compound	case	method	remark	result
clean Si(001)-2×1, strained by +3.0% in its plane	neutral Ga atom on Si's site, 2.51 nm² cell	rev-vdW-DF2//r2SCAN+rVV10	r2SCAN+rVV10 missed its lab check; a bare dimer is flat rather than buckled in some state; a structure isn't fully relaxed; on this stretched face a flat dimer may be lower; the reference has a trapped carrier, so it depends on that one's depth	segregation energy from the ninth atomic layer to the top atomic layer (negative if favourable) -1.18 eV; segregation energy from the ninth atomic layer to the third atomic layer (between the dimer rows) (negative if favourable) -0.46 eV; segregation energy from the ninth atomic layer to the fourth atomic layer (between the dimer rows) (negative if favourable) -0.29 eV
clean silicon (001) 2×1 surface under an equibiaxial in-plane strain of +1.5%	neutral Bi atom on Si's site, lateral cell area of 2.44 nm²	RPBE//r2SCAN+rVV10	r2SCAN+rVV10 missed its lab check; the reference's carrier lies at the surface, so it depends on that one's depth	segregation energy from the ninth atomic layer to the top atomic layer (negative if favourable) -2.07 eV; segregation energy from the ninth atomic layer to the second atomic layer (negative if favourable) -0.66 eV; segregation energy from the ninth atomic layer to the third atomic layer (between the dimer rows) (negative if favourable) -0.51 eV; segregation energy from the ninth atomic layer to the third atomic layer (under a dimer row) (negative if favourable) -0.17 eV; segregation energy from the ninth atomic layer to the fourth atomic layer (between the dimer rows) (negative if favourable) -0.41 eV; segregation energy from the ninth atomic layer to the fourth atomic layer (under a dimer row) (negative if favourable) -0.27 eV
clean silicon (001) 2×1 surface under an equibiaxial in-plane strain of +3.0%	neutral N atom on Si's site, lateral cell area of 2.51 nm²	RPBE//r2SCAN+rVV10	r2SCAN+rVV10 missed its lab check; a bare dimer is flat rather than buckled in some state; a structure isn't fully relaxed; includes a rearrangement of the surface; on this stretched face a flat dimer may be lower	segregation energy from the ninth atomic layer to the top atomic layer (negative if favourable) -2.31 eV; segregation energy from the ninth atomic layer to the fourth atomic layer (between the dimer rows) (negative if favourable) -0.01 eV; segregation energy from the ninth atomic layer to the fourth atomic layer (under a dimer row) (negative if favourable) -1.88 eV
Cl-covered Ge(001)-2×1	neutral Se atom on Ge's site, lateral cell area of 1.28 nm²	HSE06-D3(BJ)//r2SCAN+rVV10	r2SCAN+rVV10 missed its lab check; includes a rearrangement of the surface; other bonds change too	segregation energy from the ninth atomic layer to the top atomic layer (negative if favourable) -1.34 eV
H-covered Si(001)-2×1, strained by +1.5% in its plane	neutral Pb atom on Si's site, 2.44 nm² cell	ωB97M-V//r2SCAN+rVV10	r2SCAN+rVV10 missed its lab check	segregation energy from the ninth atomic layer to the top atomic layer (negative if favourable) 0.01 eV; segregation energy from the ninth atomic layer to the second atomic layer (negative if favourable) -0.24 eV; segregation energy from the ninth atomic layer to the third atomic layer (between the dimer rows) (negative if favourable) -0.36 eV; segregation energy from the ninth atomic layer to the third atomic layer (under a dimer row) (negative if favourable) 0.15 eV; segregation energy from the ninth atomic layer to the fourth atomic layer (between the dimer rows) (negative if favourable) -0.26 eV; segregation energy from the ninth atomic layer to the fourth atomic layer (under a dimer row) (negative if favourable) 0.20 eV
H-covered diamond(001)-2×1	neutral As atom on C's site, lateral cell area of 1.01 nm²	rev-vdW-DF2//r2SCAN+rVV10	r2SCAN+rVV10 missed its lab check; a carrier lies partly on the slab's underside; includes a rearrangement of the surface; its electronic state is in doubt; may include the trapping of the dopant's carrier	segregation energy from the ninth atomic layer to the top atomic layer (negative if favourable) -5.59 eV; segregation energy from the ninth atomic layer to the second atomic layer (negative if favourable) -4.22 eV; segregation energy from the ninth atomic layer to the top atomic layer, with that site's H gone to the gas as ½ H2 (negative if favourable) -7.78 eV
clean germanium (001) 2×1 surface under an equibiaxial in-plane strain of −3.0%	neutral Sn atom on Ge's site, lateral cell area of 1.20 nm²	rev-vdW-DF2//r2SCAN+rVV10	r2SCAN+rVV10 missed its lab check	segregation energy from the ninth atomic layer to the top atomic layer (negative if favourable) -0.62 eV; segregation energy from the ninth atomic layer to the second atomic layer (negative if favourable) -0.30 eV; segregation energy from the ninth atomic layer to the third atomic layer (between the dimer rows) (negative if favourable) -0.22 eV; segregation energy from the ninth atomic layer to the fourth atomic layer (between the dimer rows) (negative if favourable) -0.10 eV; segregation energy from the ninth atomic layer to the sixth atomic layer (negative if favourable) -0.07 eV
clean diamond(001)-2×1	neutral Sn atom on C's site, 1.01 nm² cell	rev-vdW-DF2//r2SCAN+rVV10	r2SCAN+rVV10 missed its lab check; a structure isn't fully relaxed; includes a rearrangement of the surface; its electronic state is in doubt	segregation energy from the ninth atomic layer to the top atomic layer (negative if favourable) -12.60 eV